When NiMn$_2$Te$_6$ (P$\bar{3}$1m) is calculated with r2SCAN+rVV10, the Ni local moment is 0.28 μB, the Mn local moment is 3.63 μB and the Te local moment is -0.12 μB.
When FeZn (P4/mmm) is calculated with r2SCAN, the Fe local moment is 2.73 μB and the Zn local moment is -0.08 μB.
When Ce(IO3)3 (P21/c) is calculated with r2SCAN, the Ce local moment is 0.95 μB.
When Y6CmO12 (R-3) is calculated with r2SCAN, the magnetic moment per Cm site is 4.57 μB.
When Ce$_4$AmO$_{10}$ (I4/mmm) is calculated with r2SCAN, the Am local moment is 4.81 μB.
When Na3Pa2NpSe6 (C2/m) is calculated with r2SCAN+rVV10, the Pa local moment is 1.32 μB and the Np local moment is 3.74 μB.
When FeNi$_4$Ir (Cmmm) is calculated with r2SCAN, the Fe local moment is 3.18 μB and the Ir local moment is 0.67 μB.
We ran r2SCAN on Sc2FeCo5B2 (P4/mbm) and found that its Sc local moment is -0.20 μB, its Fe local moment is 3.10 μB and its B local moment is -0.05 μB.
When LaAl$_3$AmO$_7$ (P2$_1$) is calculated with r2SCAN, the Am local moment is 6.23 μB.
When MnNi$_5$Pt$_2$ (Pbam) is calculated with r2SCAN, the Mn local moment is 3.74 μB and the Pt local moment is 0.33 μB.
When Cu$_2$NiV$_3$(PO$_4$)$_6$ (P1) is calculated with r2SCAN+U, the Ni local moment is 1.71 μB.
We ran r2SCAN+rVV10 on Cs$_3$Ca$_2$NpS$_6$ (C2/m) and found that its Np local moment is 2.39 μB.